At the PBE level, CsTlTiH6 (P3m1) shows a lowest optical phonon at the zone centre (negative if imaginary) of 46.71 cm⁻¹.
According to PET-OMat-S (machine-learned potential), zinc tin nitride (R3m) has a volume of 14.0 Å³/atom.
Experimentally, MgSO4 (Cmcm) has a formation enthalpy of -1284.9 kJ/mol (298 K). According to r2SCAN, MgSO4 (Cmcm) has a formation energy of -2.15 eV/atom.
At the PBE level, zinc-blende AlP (F-43m) (+2.4% biaxial strain in the (110) plane, other dimensions held) shows an energy relative to the unstrained cell of 14.22 meV/atom and a mean in-plane stress, positive in tension of 4.381 GPa.
According to HSE06, K2TaVO6 (Fm-3m) has a calculated smallest direct gap of 1.799 eV.
At the PET-MAD-S 1.6 (machine-learned potential) level, AgCdInSb2 (Cmc21) (remark: doubtful: it relaxed to a cell whose proportions differ from the given one's by over 8%) shows a lowest optical phonon at the zone centre (negative if imaginary) of 20.70 cm⁻¹.
At the SCAN level, GaAl2BAs4 (Cm) shows a calculated band gap of 0.26 eV.
According to PBE, Ca2SbPO6 (Fm-3m) (at 8 GPa) has a lattice constant a of 7.743 Å, a density of 4.706 g/cm³, a mean distance to the nearest neighbour of 1.963 Å, a shortest distance from Sb to its first shell of neighbours of 2.161 Å, a longest distance from Sb to its first shell of neighbours of 2.161 Å and a change in volume of -4.564 %.
At the PBE level, ordered ReSe1.5Te0.5 (P3m1) (remark: doubtful: it includes the strain energy of another functional's geometry) shows a formation energy of 0.07 eV/atom.
According to SevenNet-l3i5 (machine-learned potential), K2Sr8Si3S5 (Fmm2) has a volume of 29.8 Å³/atom.
According to PBEsol, ZrNbHf2Si4 (Pmmm) has a volume of 16.7 Å³/atom.
At the BKS (force field) level, cristobalite silicon dioxide (P41212) (remark: doubtful) shows an energy relative to the C2/c structure of 71.31 meV/atom.